Crystal  Symmetry  System  Method  Remark  net spin moment [μB/atom]
Bi2AlFeO6  R3  +3% uniaxial strain along [0001]  HSEsol  not the ground state  0.50
GdRuNiSi2  I-4m2  +1.5% uniaxial strain along [001]  PBE  -  1.42